First-principles data

amorphous In-Ga oxide (In:Ga = 1:2), O atom (bonded to 3 Ga; to 1 In and 2 Ga without the defect; 1.74 Å from the defect) at interstitial H (charge -1; as a hydroxyl; nearest metals Ga at 2.4 Å, In at 2.7 Å, Ga at 2.8 Å, Ga at 3.1 Å and Ga at 3.2 Å) | LAK on r2SCAN geometries (remark: such values missed their lab check; a learned potential made the glass; metals trap two of the electrons, and in HSE06 such forms are almost never as stable as charge +1; includes a lasting rearrangement of the glass) | ¹⁷O quadrupole coupling constant (C_Q): 3.99 MHz
a-InGaZnO (In:Ga:Zn = 1:4:1), O atom (bonded to 3 Ga; 3.53 Å from the defect) at an O vacancy (charge 0; the missing O was bonded to 2 Ga and 1 Zn; nearest metals Ga at 1.5 Å, Ga at 1.6 Å, Zn at 2.7 Å, Ga at 3.0 Å and Ga at 3.5 Å) | LAK on r2SCAN geometries (remark: such values missed their lab check; a learned potential made the glass) | ¹⁷O quadrupole coupling constant (C_Q): 5.81 MHz
a-InGaZnO (In:Ga:Zn = 1:2:1), O atom (bonded to 2 Ga and 1 Zn at 1.84 to 1.94 Å), defect-free, melt-quenched sample 5 | LAK on r2SCAN geometries (remark: such values missed their lab check; a learned potential made the glass) | ¹⁷O quadrupole coupling constant (C_Q): 5.69 MHz
amorphous In-Ga-Zn oxide (In:Ga:Zn = 3:2:1), O atom (bonded to 2 In and 1 Ga at 1.82 to 2.18 Å), defect-free, quenched sample 8 | LAK on r2SCAN geometries (remark: such values missed their lab check; a learned potential made the glass) | ¹⁷O quadrupole coupling constant (C_Q): 4.84 MHz
amorphous Ga-Zn-O with Ga:Zn = 1:2, O atom (bonded to 1 Ga and 3 Zn; 3.61 Å from the defect) at interstitial H (charge -1; as a hydroxyl; nearest metals Zn at 2.4 Å, Ga at 2.6 Å, Zn at 2.6 Å, Ga at 2.6 Å and Zn at 3.0 Å) | LAK on r2SCAN geometries (remark: such values missed their lab check; a learned potential made the glass; metals trap two of the electrons, and in HSE06 such forms are almost never as stable as charge +1) | ¹⁷O quadrupole coupling constant (C_Q): -3.36 MHz
amorphous In-Ga-O with In:Ga = 3:1, O atom (bonded to 3 In and 1 Ga; 3.40 Å from the defect) at interstitial H (charge +1; as a hydroxyl; nearest metals In at 2.7 Å, In at 2.7 Å, In at 2.8 Å, Ga at 3.1 Å and In at 3.5 Å) | HSE06 on r2SCAN geometries (remark: such values missed their lab check; a learned potential made the glass) | ¹⁷O quadrupole coupling constant (C_Q): 2.81 MHz
amorphous In-Zn-O with In:Zn = 1:1, O atom (bonded to 1 In and 3 Zn; 3.57 Å from the defect) at interstitial H (charge -1; as a hydroxyl; nearest metals Zn at 2.5 Å, In at 2.6 Å, In at 2.8 Å, Zn at 2.8 Å and In at 3.5 Å) | r2SCAN meta-GGA (remark: such values missed their lab check; a learned potential made the glass; it may ionize in a larger cell; metals trap two of the electrons, and in HSE06 such forms are almost never as stable as charge +1; includes a lasting rearrangement of the glass) | ¹⁷O quadrupole coupling constant (C_Q): -2.94 MHz | quadrupole asymmetry parameter η: 0.11
amorphous In-Ga-O with In:Ga = 1:1, O atom (bonded to 3 In and 1 Ga at 2.08 to 2.25 Å), defect-free, melt-quenched sample 6 | LAK on r2SCAN geometries (remark: such values missed their lab check; a learned potential made the glass; the sign means little, as η is near 1) | ¹⁷O quadrupole coupling constant (C_Q): -1.50 MHz
amorphous In-Zn-O with In:Zn = 1:2, O atom (bonded to 1 In and 3 Zn; 3.26 Å from the defect) at an O vacancy (charge 0; the missing O was bonded to 2 In and 1 Zn; nearest metals Zn at 1.6 Å, In at 1.7 Å, In at 1.8 Å, In at 3.3 Å and Zn at 3.6 Å) | HSE06 on r2SCAN geometries (remark: such values missed their lab check; a learned potential made the glass) | ¹⁷O quadrupole coupling constant (C_Q): -3.10 MHz
amorphous In-Ga-Zn oxide (In:Ga:Zn = 10:1:1), O atom (bonded to 4 In; to 3 In without the defect; 3.78 Å from the defect) at interstitial H (charge +1; as a hydroxyl; nearest metals In at 2.6 Å, In at 2.6 Å, Zn at 2.7 Å, In at 2.8 Å and In at 3.3 Å) | r2SCAN meta-GGA (remark: such values missed their lab check; a learned potential made the glass) | ¹⁷O quadrupole coupling constant (C_Q): 2.31 MHz | quadrupole asymmetry parameter η: 0.56
InGaZnO$_{4}$ (amorphous), O atom (bonded to 2 In and 1 Ga; to 3 In and 1 Ga without the defect; 3.57 Å from the defect) at interstitial H (charge +1; as a hydroxyl; nearest metals Ga at 2.3 Å, In at 2.5 Å, Zn at 2.5 Å, In at 2.8 Å and In at 3.4 Å) | HSE06 on r2SCAN geometries (remark: such values missed their lab check; a learned potential made the glass; includes a lasting rearrangement of the glass) | ¹⁷O quadrupole coupling constant (C_Q): 3.72 MHz
a-InGaZnO (In:Ga:Zn = 1:3:2), O atom (bonded to 1 In and 3 Zn; to 1 In and 2 Zn without the defect; 3.81 Å from the defect) at interstitial H (charge -1; as a hydroxyl; nearest metals Zn at 2.4 Å, Zn at 2.4 Å, Zn at 2.4 Å, Ga at 2.6 Å and In at 2.7 Å) | LAK on r2SCAN geometries (remark: such values missed their lab check; a learned potential made the glass; metals trap two of the electrons, and in HSE06 such forms are almost never as stable as charge +1; includes a lasting rearrangement of the glass) | ¹⁷O quadrupole coupling constant (C_Q): -2.80 MHz
amorphous In-Ga-O with In:Ga = 1:5, O atom (bonded to 3 In and 1 Ga at 1.85 to 2.26 Å), defect-free, melt-quenched sample 3 | LAK on r2SCAN geometries (remark: such values missed their lab check; a learned potential made the glass) | ¹⁷O quadrupole coupling constant (C_Q): -1.57 MHz
a-InGaZnO (In:Ga:Zn = 4:1:1), O atom (bonded to 4 In and 1 Zn; 3.19 Å from the defect) at an O vacancy holding one H (charge +1; as H on metal; the missing O was bonded to 4 In; nearest metals In at 2.1 Å, In at 2.2 Å, In at 2.3 Å, In at 2.8 Å and In at 3.8 Å) | HSE06 on r2SCAN geometries (remark: such values missed their lab check; a learned potential made the glass; the sign means little, as η is near 1) | ¹⁷O quadrupole coupling constant (C_Q): -1.02 MHz
amorphous In-Ga-O with In:Ga = 2:1, O atom (bonded to 2 In and 1 Ga; 2.66 Å from the defect) at an O vacancy holding two H (charge +2; as one H on metal and a hydroxyl; the missing O was bonded to 2 In and 2 Ga; nearest metals Ga at 1.9 Å, In at 2.2 Å, In at 2.3 Å, Ga at 3.3 Å and Ga at 3.5 Å) | HSE06 on r2SCAN geometries (remark: such values missed their lab check; a learned potential made the glass) | ¹⁷O quadrupole coupling constant (C_Q): 5.70 MHz
a-InGaZnO (In:Ga:Zn = 1:3:6), O atom (bonded to 1 Ga and 2 Zn; to 1 Ga and 3 Zn without the defect; 3.00 Å from the defect) at interstitial H (charge -1; as a hydroxyl; nearest metals Zn at 2.2 Å, Zn at 2.4 Å, Ga at 2.4 Å, Zn at 2.7 Å and Zn at 2.8 Å) | r2SCAN meta-GGA (remark: such values missed their lab check; a learned potential made the glass; metals trap two of the electrons, and in HSE06 such forms are almost never as stable as charge +1; includes a lasting rearrangement of the glass) | ¹⁷O quadrupole coupling constant (C_Q): 4.50 MHz | quadrupole asymmetry parameter η: 0.62
a-InGaZnO (In:Ga:Zn = 2:3:1), O atom (bonded to 2 Ga and 1 Zn; 2.74 Å from the defect) at interstitial H (charge -1; as H on metal; nearest metals Ga at 1.6 Å, Ga at 2.3 Å, Ga at 2.5 Å, Ga at 2.7 Å and Ga at 3.0 Å) | HSE06 on r2SCAN geometries (remark: such values missed their lab check; a learned potential made the glass; usually not the lowest form at this charge) | ¹⁷O quadrupole coupling constant (C_Q): 5.06 MHz
amorphous In-Ga-Zn oxide (In:Ga:Zn = 3:1:1), O atom (bonded to 1 In, 1 Ga and 1 Zn at 1.89 to 2.01 Å), defect-free, quenched sample 5 | r2SCAN with semicore states (remark: such values missed their lab check; a learned potential made the glass) | ¹⁷O quadrupole coupling constant (C_Q): -5.19 MHz
amorphous In-Zn oxide (In:Zn = 5:1), O atom (bonded to 2 In and 1 Zn; 2.81 Å from the defect) at an O vacancy holding one H (charge +1; as H on metal; the missing O was bonded to 2 In and 1 Zn; nearest metals Zn at 1.9 Å, In at 2.2 Å, In at 2.5 Å, Zn at 3.2 Å and In at 3.2 Å) | LAK on r2SCAN geometries (remark: such values missed their lab check; a learned potential made the glass) | ¹⁷O quadrupole coupling constant (C_Q): -3.72 MHz
amorphous Ga-Zn-O with Ga:Zn = 1:1, O atom (bonded to 1 Ga and 3 Zn; 3.24 Å from the defect) at interstitial H (charge +1; as a hydroxyl; nearest metals Ga at 2.4 Å, Ga at 2.5 Å, Zn at 2.8 Å, Zn at 2.8 Å and Ga at 3.0 Å) | r2SCAN meta-GGA (remark: such values missed their lab check; a learned potential made the glass; the sign means little, as η is near 1) | ¹⁷O quadrupole coupling constant (C_Q): -1.91 MHz | quadrupole asymmetry parameter η: 0.93
amorphous In-Zn-O with In:Zn = 1:3, O atom (bonded to 1 In and 3 Zn; 2.88 Å from the defect) at an O vacancy (charge 0; the missing O was bonded to 2 In and 2 Zn; nearest metals Zn at 1.8 Å, In at 2.2 Å, In at 2.2 Å, Zn at 2.4 Å and Zn at 3.1 Å) | LAK on r2SCAN geometries (remark: such values missed their lab check; a learned potential made the glass; it may ionize in a larger cell) | ¹⁷O quadrupole coupling constant (C_Q): 1.49 MHz
amorphous In-Zn-O with In:Zn = 2:1, O atom (bonded to 2 In and 2 Zn at 1.97 to 2.23 Å), defect-free, melt-quenched sample 5 | LAK on r2SCAN geometries (remark: such values missed their lab check; a learned potential made the glass) | ¹⁷O quadrupole coupling constant (C_Q): -2.06 MHz
Ga$_{2}$O$_{3}$ (amorphous), O atom (bonded to 3 Ga; 3.17 Å from the defect) at an O vacancy holding one H (charge -1; as H on metal; the missing O was bonded to 3 Ga; nearest metals Ga at 1.6 Å, Ga at 1.9 Å, Ga at 2.1 Å, Ga at 3.2 Å and Ga at 3.4 Å) | LAK on r2SCAN geometries (remark: such values missed their lab check; a learned potential made the glass; metals trap two of the electrons) | ¹⁷O quadrupole coupling constant (C_Q): 1.93 MHz
a-InGaZnO (In:Ga:Zn = 2:1:3), O atom (bonded to 3 In and 1 Zn; 3.26 Å from the defect) at an O vacancy holding one H (charge +1; as H on metal; the missing O was bonded to 2 In and 1 Ga; nearest metals In at 2.1 Å, In at 2.3 Å, Ga at 2.7 Å, Zn at 3.0 Å and Ga at 3.2 Å) | r2SCAN meta-GGA (remark: such values missed their lab check; a learned potential made the glass; includes a lasting rearrangement of the glass) | ¹⁷O quadrupole coupling constant (C_Q): -3.27 MHz | quadrupole asymmetry parameter η: 0.28